DFT results

BaAg2HfSe4(001) in I222, no. 23, 12.7 Å film by r²SCAN -> valence band maximum below the vacuum level 5.22 eV
Ba2AuZn3 in Fmmm, no. 69, point defect Ga_Au, 1 in 4 by r²SCAN+SOC -> density of states N(E) averaged over approximately E_F ± 0.4 eV 0.675 states/eV per atom
barium metatitanate (BaTiO3) in C2/c, no. 15, (110) facet, 15.1 Å film by r²SCAN -> surface formation energy 0.49 J/m²
Nb2V3Fe in R-3m, Zn substituting for Fe, 1 in 4 by SCAN+rVV10 -> density of states N(E) averaged over approximately E_F ± 0.4 eV 0.935 states/eV per atom
SrLa2 in P-3m1, (10-11) surface, 18.6 Å film by r²SCAN -> density of states N(E) averaged over approximately E_F ± 0.2 eV 1.500 states/eV per atom
Pd2Si in P31m by r²SCAN -> density of states N(E) averaged over approximately E_F ± 0.4 eV 0.212 states/eV per atom
MnIr3 in I4/mmm, no. 139, point defect V_Ir^{0} (site 1 of 2), 32-atom cell by PBEsol -> density of states N(E) averaged over approximately E_F ± 0.4 eV 0.944 states/eV per atom, spin polarization near the Fermi level -2.97 %, total magnetization of the cell 1.689 μB, highest spin magnetic moment among all atomic sites 2.701 μB
Ni2Pt2Al5Si3 in Fmm2, no. 42 by LDA (remark: doubtful: it includes the strain energy of another functional's geometry) -> formation energy referenced to the P4/mmm phases of NiPtAl4 and NiPtSi4 -82.53 meV per atom